With r2SCAN with HSE06 band edges, we obtain for a fluorine-on-oxygen substitution in Ag₆SiO₄(SeO₄) [#141] (Wyckoff site 16h, x = 0, y = 0.06, z = 0.82, in equilibrium with the competing phases the compound would decompose into) (remark: further charges may be stable) an E_form (EF at midgap) of 0.93 eV.
Calculations on interstitial H in InAlSb2 [R3m] (in the growth that favours it most) with r2SCAN+rVV10 with HSE06 band edges yield an E_form (EF at midgap) of 1.60 eV.
Calculations on interstitial O in delafossite AgInO2 [R-3m] (in equilibrium with the phases into which the crystal would decompose) with r2SCAN with HSE06 band edges (remark: further charges may be stable) yield an E_form (EF at midgap) of 1.82 eV.
Calculations on a missing oxygen atom in zinkosite (ZnSO₄) (defect on 8d at 0.12, 0.07, 0.33, under the growth conditions where it forms most easily) with r2SCAN with HSE06 band edges (remark: further charges may be stable; By its imaginary polar vibration the perfect crystal would distort at 0 K, and these numbers are for the undistorted form) yield an E_form (EF at midgap) of 0.85 eV.